Simulation summary

crystal	space group	method	cell volume per atom [Å^3/atom]
Cl$_{6}$InK$_{2}$Np	C2/m	r2SCAN+U	34.3
Ca$_{2}$GaPd$_{2}$	C2/c	DFT-r2SCAN	21.3
AgBPd$_{2}$Pt	P4/mmm	DFT-r2SCAN	14.5
Pb2GeF8	C2/m	DFT-r2SCAN	15.6
CrPSe3	P-1	r2SCAN+rVV10	22.2
Hf$_{3}$Pd$_{2}$Si$_{3}$	Cmcm	DFT-r2SCAN	16.4
F$_{6}$GaHgTl	P312	DFT-r2SCAN	17.8
La$_{8}$Sb$_{5}$Si	I-4	r2SCAN+rVV10	31.7
AuCuPdTi	I-4m2	DFT-r2SCAN	14.8
SrHfP2	R-3m	DFT-r2SCAN	22.7
Bi$_{3}$F$_{17}$Sr$_{4}$	P1	DFT-r2SCAN	14.3
BaRhPtBi2	P21/m	r2SCAN+rVV10	25.4